a free-standing θ-Al$_{2}$O$_{3}$(-201) slab (C2/m) with 6 cation layers (indices based on a 11.8 × 2.9 × 5.6 Å unit cell, 2×1 supercell, coverage of 2 H$_{2}$O per 41 Å² on each side) was studied in r2SCAN+rVV10 (remark: not checked against measurements), where its change from the bulk in the spacing between cation layers 1 and 2 (counted from the surface, mean of both faces) equals 3.4 %, its change from the bulk in the spacing between cation layers 2 and 3 (counted from the surface, mean of both faces) equals -0.2 % and its change from the bulk in the spacing between cation layers 3 and 4 (counted from the surface, mean of both faces) equals 0.5 %.